Calculated properties

Within r2SCAN+U, CuV5O12 (space group C2) is found to have a me* of 2.60 m0. Within r2SCAN+rVV10, C14H14F2N2NiO10S2 (space group No. 2) is found to have a me* of 4.00 m0. Cs2Sm2ZrS6 (space group C2/m) was studied in r2SCAN+rVV10, where its me* equals 0.72 m0. TlSmTe2 (space group R-3m) was studied in r2SCAN+rVV10, where its me* equals 0.57 m0. Within r2SCAN+rVV10, Cs3SbS4·H2O (space group No. 14) is found to have a me* of 1.10 m0. C2H4N8O2Rb2 (space group No. 14) was studied in r2SCAN+rVV10, where its me* equals 6.30 m0. MnSrCl4 (space group No. 141) was studied in r2SCAN+U+rVV10, where its me* equals 1.50 m0. C24H16N2 (space group No. 8) was studied in r2SCAN+rVV10, where its me* equals 9.90 m0. Al2TeSe2 (space group I41md) was studied in r2SCAN+rVV10, where its me* equals 0.45 m0. Within r²SCAN, CuYSrS3 (space group No. 63) is found to have a me* of 0.66 m0. Ba4SbTe2I (space group No. 10) was studied in r2SCAN+rVV10, where its me* equals 0.39 m0. Within r²SCAN, TaBaO2N (space group No. 99) is found to have a me* of 0.53 m0. K3HgZn2F9 (space group P-3m1) was studied in r²SCAN, where its me* equals 0.54 m0. C3H12BN (space group No. 14) was studied in r2SCAN+rVV10, where its me* equals 2.00 m0. Within r²SCAN, KGeIO6 (space group No. 149) is found to have a me* of 0.68 m0. Within r²SCAN, Ba(ClO3)2·H2O (space group No. 15) is found to have a me* of 2.60 m0.